Calculated properties

compound  space group  system  functional  remark  result
rock-salt scandium phosphide  -  -  PBE  -  density of states at the Fermi level 0.125 states/eV per atom
hexagonal Si2GeC  P6_3mc  +1.5% (0001) biaxial strain  PBE  -  density of states at the Fermi level 0.176 states/eV per atom; energy relative to the unstrained cell 3.733 meV/atom; mean in-plane stress, positive in tension 2.873 GPa
hexagonal ZrMoSe4  P-6m2  under an applied pressure of 6 GPa  rev-vdW-DF2  -  density of states at the Fermi level 0.284 states/eV per atom
monoclinic niobium ditelluride  -  under an applied pressure of 3 GPa  optB88-vdW  -  density of states at the Fermi level 0.400 states/eV per atom
rhombohedral Ta2TiC2  R-3m  cell parameters taken from Ta2VC2  PBEsol  -  density of states at the Fermi level 0.219 states/eV per atom
trigonal PtSeTe  P3m1  under an applied pressure of 3 GPa  rVV10  -  density of states at the Fermi level 0.367 states/eV per atom
trigonal AuAg2In  P3m1  +2.4% (11-20) biaxial strain  PBEsol  -  density of states at the Fermi level 0.280 states/eV per atom
cubic Ti (titanium)  Im-3m  -  RPBE  -  density of states at the Fermi level 2.313 states/eV per atom; mean Fermi velocity 2.816 10⁵ m/s
ZnSiS3  -  free-standing 2D crystal, cell parameters taken from CdSiS3  rev-vdW-DF2  -  density of states at the Fermi level 0.229 states/eV per atom
rhombohedral InGaBi2  R3m  cell parameters taken from InGaSb2  PBE  -  density of states at the Fermi level 0.095 states/eV per atom
SrZr3O6  P4/mmm  on the lattice of SrTi3O6  PBEsol  doubtful  density of states at the Fermi level 0.448 states/eV per atom
orthorhombic Nb2TeC  Imm2  -  r2SCAN  -  density of states at the Fermi level 0.303 states/eV per atom; mean Fermi velocity 4.466 10⁵ m/s
tetragonal Y6AlC2Pb  P4/mmm  -3% equibiaxial strain in (001), other strain components zero  PBE  -  density of states at the Fermi level 0.297 states/eV per atom
cubic TaCo2  Fd-3m  -  PBE  -  density of states at the Fermi level 1.445 states/eV per atom; spin polarisation near the Fermi level -17.61 %; largest spin moment on one atom 0.236 μB
HfNbNi2  P4/mmm  -  PBEsol  -  density of states at the Fermi level 1.039 states/eV per atom
triclinic CaZrC4  P-1  +3.6% (001) biaxial strain  r2SCAN  -  density of states at the Fermi level 0.265 states/eV per atom; energy relative to the unstrained cell 14.78 meV/atom; mean in-plane stress, positive in tension 4.940 GPa
IrSe2  P-3m1  -  rev-vdW-DF2  -  density of states at the Fermi level 0.659 states/eV per atom; mean Fermi velocity 4.094 10⁵ m/s
hexagonal MoReSe4  P-6m2  -  rVV10  -  density of states at the Fermi level 0.551 states/eV per atom; spin polarisation near the Fermi level 25.10 %; largest spin moment on one atom 0.431 μB
trigonal In2AlTe2S2  P3m1  under an applied pressure of 4.5 GPa  r2SCAN+D3(BJ)  -  density of states at the Fermi level 0.463 states/eV per atom
trigonal HfReS2Se2  P3m1  cell parameters taken from MoReS2Se2  LDA  -  density of states at the Fermi level 0.841 states/eV per atom
monoclinic Fe5Ga3Al2  C2/m  -  r2SCAN  -  density of states at the Fermi level 0.573 states/eV per atom; spin polarisation near the Fermi level -46.04 %; largest spin moment on one atom 2.589 μB
trigonal B2NSb  P3m1  -  LDA  -  density of states at the Fermi level 0.201 states/eV per atom; mean Fermi velocity 4.170 10⁵ m/s
cubic Ni2PdSn  Fm-3m  -  PBE  -  density of states at the Fermi level 0.617 states/eV per atom; mean Fermi velocity 5.595 10⁵ m/s
osbornite (titanium mononitride)  -  -  PBE  -  density of states at the Fermi level 0.411 states/eV per atom; mean Fermi velocity 7.290 10⁵ m/s